Calculated properties

fluorine incorporated in place of oxygen in a low-density amorphous InGaZnO4 network (mass density 5.24 g/cm³), oxygen site, original nearest neighbors: Ga 1.83 Å, Zn 1.98 Å, In 2.05 Å by DD-PBE0 (remark: a learned potential made the glass; not checked against measurements; one site in one model) → incorporation energy of ½F2 into the O vacancy (initial charge 0, final charge +1, Fermi energy at the CBM, negative if exothermic) -3.24 eV, incorporation energy of ½F2 into the O vacancy (initial charge +2, final charge +1, Fermi energy at the CBM, negative if exothermic) -5.44 eV